Computed values

crystal & symmetry & theory & remark & result \\
\hline
Cu2ScO4 & C2/c & Boltzmann equation in r2SCAN+U & without scattering by spins & ratio of the best direction's lattice thermal conductivity to the worst's at 300 K by the Boltzmann equation in r2SCAN+U 1.39; lattice thermal conductivity in its worst direction at 300 K by the Boltzmann equation in r2SCAN+U 11.42 W/(m K); mean lattice thermal conductivity in r2SCAN+U at 300 K 13.24 W/(m K) \\
In6AgBa & No. 123 & r2SCAN & - & shear modulus 20 GPa; Young's modulus 52 GPa \\